DFT results

Compound	Symmetry	System	Functional	Remark	Result
Ge3Si	Pmma, No. 51	substitutional Pb impurity at the Ge site (site 3 of 3), 1 out of 24	GFN1-xTB (tight binding)	-	calculated gap between filled and empty levels 0.000 eV
TaSn3Te4S2Se2	Pm	-	HSE06 hybrid DFT	-	calculated band gap 0.0 eV
(11-20) HfZrBiSb surface	P-3m1, No. 164	4.1 Å slab	DFT-LDA	doubtful: it includes the strain energy of another functional's geometry	surface energy 1.0 J/m2
orthorhombic Cu2GeSe3	-	substitutional Si impurity at the Se site (next to 2 Cu and 2 Ge), 1 out of 15	r2SCAN meta-GGA	-	substitution energy 1.2 eV
Sc3Rh2PdGa3	P31m, No. 157	neutral vacant Ga site, 27-atom supercell, elemental reference states	DFT (PBEsol)	-	defect formation energy 2.1 eV
In7GaP5As3	P3m1, No. 156	neutral vacant In site (site 2 of 7), 48-atom supercell, elemental reference states	DFT-LDA	doubtful: it includes the strain energy of another functional's geometry	defect formation energy 3.5 eV
Sc2FeSiGe	C2/m, No. 12	-	HSE06 hybrid DFT	-	density of states within about 0.4 eV of the Fermi level 0.365 states/eV per atom
Au3In2Sn	P21/m, No. 11	-	DFT (PBEsol)	-	energy of formation -0.2 eV/atom
ZrTiTe4	P2/m	Co substituting for Ti, 1 in 4	HSE06 hybrid DFT	doubtful: it includes the strain energy of another functional's geometry	substitution energy 2.6 eV
Mg3Sc4Rh	P4/mmm	(110) surface, 4.6 Å film	DFT (PBEsol)	doubtful	net moment 0.0 μB/atom
Ti4SiC2S	P-6m2, No. 187	substitutional P impurity at the C site, 1 out of 8	DFT (PBEsol)	-	substitution energy 0.9 eV
(11-20) WCo surface	R-3m, No. 166	6.7 Å slab	r2SCAN meta-GGA	-	surface energy 2.8 J/m2
NaTl3Cu4Te2O12	C2/m, No. 12	substitutional Sb impurity at the Cu site, 1 out of 8	r2SCAN meta-GGA	not the ground state	lattice constant a 13.07 Å; lattice constant b 9.600 Å; lattice constant c 5.320 Å; mean distance from the doped site to its 4 nearest neighbours 2.170 Å; change in volume per atom 4.008 %
Nb2SiSSe	P3m1	-	r2SCAN+D3(BJ)	-	calculated band gap 0.0 eV
ZrRuIn	-	(010) thin film, t_film ≈ 12 Å, surface ∥ parent {001}_tet, Zn replacing the outermost In	DFT (PBEsol)	-	work function 3.1 eV
(11-20) Ru5RhPt2 surface	P3m1, No. 156	5.4 Å slab	HSE06 hybrid DFT	-	calculated band gap 0.0 eV
Sr2RhAuN	P4/mmm, No. 123	-	HSE06 hybrid DFT	-	elastic constant C33 300.9 GPa; elastic constant C44 24.72 GPa; Poisson's ratio (Hill average) 0.278; longitudinal speed of sound in a polycrystal 4.063 km/s; transverse speed of sound in a polycrystal 2.254 km/s; elastic Debye temperature 266.7 K
fcc Ni	-	W substitutional, dopant: W, 12.5%	r2SCAN meta-GGA	-	density of states within about 0.4 eV of the Fermi level 1.003 states/eV per atom; spin polarisation near the Fermi level -33.30 %; net spin moment of the cell 1.713 μB; largest spin moment on one atom 0.909 μB
RbH4VO2F4	C2/c	neutral F vacancy (site 1 of 2), 24-atom cell	r2SCAN meta-GGA	-	mean outward shift of the defect site's first shell of neighbours 0.045 Å; largest shift of a host atom 1.164 Å
(010) Zr2NiS4 surface	Cm, No. 8	7.3 Å slab	DFT (PBEsol)	-	ionization energy 4.7 eV
Ti4Zr2C5	C2/m, No. 12	substitutional Nb impurity at the Zr site, 1 out of 6	r2SCAN+D3(BJ)	-	substitution energy 0.9 eV
Zr5Si3N	P63/mcm, No. 193	substitutional Nb impurity at the Zr site (8-fold site), 1 out of 20	SevenNet-l3i5 (machine-learned potential)	-	substitution energy 0.1 eV
NiV2Se4	-	(010) film, about 8 Å thick, with Te for the outermost Se	vdW-DF-cx	-	net moment 0.2 μB/atom
TaMo7	P4/mmm, No. 123	neutral Mo-on-Ta antisite, 32-atom supercell, Ta-rich conditions	PET-MAD-S 1.6 (machine-learned potential)	-	defect formation energy 0.5 eV